Formula	Space group	System	Method	Remark	Result
the reaction chain-C6* → CCCC* + C2* on Ir(211)	-	chain-C6: a chain of bare carbon atoms	rev-vdW-DF2	not checked against measurements	ΔE_rxn (species adsorbed separately) -0.86 eV
Cl substituting for Bi in free-standing monolayer BiOCl	-	-	HSE06	-	lowest-energy charge state for a mid-gap Fermi level -2 e; highest stable charge state 2 e; lower limit of the stable charge-state range -2 e
amorphous HfO2	-	reaction Hf-O + CH3OH → Hf-OCH3 + H-O of one molecule with one Hf-O bond, at one 2.25 Å bond picked for a low product, with the attacked Hf bonded to 6 O, and the leaving O to 3 Hf at angles of 106° and 140° to the bond, in the product	r²SCAN+rVV10	a learned potential made the glass; other bonds change too; the molecule splits at another bond first; the attacked bond doesn't fully break	net charge on the attacked Hf by Bader partitioning 2.59 e; Bader charge of the leaving oxygen -1.33 e; QTAIM charge of the molecule's O atom -1.27 e; QTAIM charge of the transferred H atom 0.63 e
elemental ruthenium	-	diffusion of the Al_{Ru}-V_{Ru} complex, path: the lowest for long-range travel	r²SCAN	-	migration energy barrier 2.11 eV
TiN	Fm-3m	in shear on (110) along [1-10], other stresses relaxed	r²SCAN	-	relative volume change at 1.4% shear strain 0.0 %; relative volume change at 3.5% shear strain 0.2 %; relative volume change at 7% shear strain 0.8 %; relative volume change at 10.5% shear strain 1.7 %
reaction Mo(N(CH3)2)3N* → Mo(N(CH3)2)2N* + N(CH3)2* on Mo/N-terminated β-Mo2N(001)	-	-	r²SCAN+rVV10//rev-vdW-DF2	this method puts whole depositions too far uphill	ΔE_rxn (species adsorbed separately) -0.21 eV
gaseous SiFI⁺	-	doublet, cation of: fluoroiodosilylene	ωB97X-D3(BJ)	-	harmonic vibrational frequency of mode 1 of 3 (ascending order) 184 1/cm; harmonic vibrational frequency of mode 2 of 3 (ascending order) 395 1/cm; harmonic vibrational frequency of mode 3 of 3 (ascending order) 1003 1/cm
Si-terminated TiSi(210) slab with TiCl3 adsorbed (bulk axes b < c < a)	-	-	rev-vdW-DF2	-	change in zero-point energy upon adsorption 0.03 eV; Bader net charge Q_ads -0.46 e; work function change upon adsorption at one adsorbate per 0.97 nm² 0.12 eV; wavenumber of the stiffest harmonic adsorbate mode 358 1/cm